Computed values

rev-vdW-DF2 gives trigonal GaGe2SbTe5 (space group P3m1) (+0.8% biaxial strain in the (0001) plane) a strain normal to the (0001) plane of -0.921 %. DFT (PBEsol) gives orthorhombic Cl2CuNa (space group Amm2) a volume of 19 Å³/atom.